formula; system; functional; shortest bond length Ru-Ru [Å]; longest bond length Ru-Ru [Å]; bond length Ru-O (to the adsorbate) [Å]
Ru(0001), with a quarter layer of O in hcp hollows (2×2); "surface Ru atom (bonded to 9 Ru, and to O of the adsorbate; 1.2 Å below the adsorbate-free surface's top heavy atom) beside intact adsorbed acetylacetone (enol), coverage 0.99 per nm²"; r²SCAN+rVV10; 2.59; 2.72; 2.17